r2SCAN+rVV10 run on monoclinic K₂TeI₄Cl₂ [C2/m, #12] finished: calculated minimum direct band gap = 2.02 eV, calculated band gap with SOC = 1.56 eV
r2SCAN+U run on trigonal CrNpMoO₆ [P-31c, #163] finished: calculated minimum direct band gap = 1.23 eV, calculated band gap with SOC = 1.10 eV
r2SCAN+rVV10 run on monoclinic AlSeCl [C2/m, #12] finished: calculated minimum direct band gap = 3.84 eV
HSE06 run on orthorhombic RbPbBr₃ [Pnma, #62] finished: calculated minimum direct band gap = 3.76 eV, calculated band gap with SOC = 3.11 eV, calculated minimum direct band gap with spin-orbit coupling = 3.24 eV
HSE06 run on triclinic C₁₂H₁₀CoN₄O₆V₂ [P-1, #2] finished: calculated minimum direct band gap = 3.10 eV
HSE06 run on monoclinic C₂H₆N₂O₂ [P2₁/c, #14] finished: calculated minimum direct band gap = 6.48 eV, calculated band gap with SOC = 6.48 eV
HSE06 run on monoclinic Mn₂WO₅ [C2/c, #15] finished: calculated minimum direct band gap = 2.58 eV, calculated band gap with SOC = 2.51 eV
HSE06 run on hexagonal Ba₃Fe₂WO₉ [P6₃mc, #186] finished: calculated minimum direct band gap = 3.58 eV, calculated band gap with SOC = 3.55 eV
HSE06 run on monoclinic Ba₂SiO₄ [P2₁/m, #11] finished: calculated minimum direct band gap = 6.16 eV, calculated band gap with SOC = 6.13 eV
HSE06 run on K2Zr(PO4)2 [P-3] finished: calculated minimum direct band gap = 6.62 eV, calculated band gap with SOC = 6.57 eV
HSE06 run on stillwellite (CeSiBO₅) [P3₁, #144] finished: calculated minimum direct band gap = 4.69 eV
r2SCAN run on cubic Fr₂RbYbF₆ [Fm-3m, #225] finished: calculated minimum direct band gap = 1.23 eV, calculated band gap with SOC = 0.90 eV